DFT results

When Au3 Nb1 (P4/nmm, no. 129) is calculated with HSE06, the energy of formation is -0.02 eV/atom. We ran vdW-DF3-opt1 on LaZnCu4 (F-43m) and found that its energy of formation is -0.17 eV/atom. We ran r2SCAN on Cd1 In1 Rh2 (Fm-3m, no. 225) and found that its energy of formation is -0.39 eV/atom. When Pb3Hg2SSe4 (R3m) is calculated with PBEsol, the energy of formation is -0.25 eV/atom. When TiRu2 (Cmmm) is calculated with SG4, the energy of formation is -0.24 eV/atom. When Ga4Al3N5P2 (Cm) is calculated with LDA (remark: doubtful: it includes the strain energy of another functional's geometry), the energy of formation is -0.76 eV/atom. We ran RPA@r2SCAN on C1 Ga1 Hf1 Ta1 (P-3m1, no. 164) and found that its energy of formation is -0.70 eV/atom. When Ir1 Zr2 (I4/mcm, no. 140) is calculated with PBEsol, the energy of formation is -0.66 eV/atom.